Computed values

## interstitial O at the asymmetric 35.4° grain boundary (1 -4 1)/(-11 -4 5) (Σ27) in bcc W, site ranked 63 of 88 from the most stable by a learned potential, 0.78 solute atoms per nm²
r2SCAN meta-GGA results
remark: not checked against measurements
segregation energy from its most stable site in bulk W (negative if bound): -0.83 eV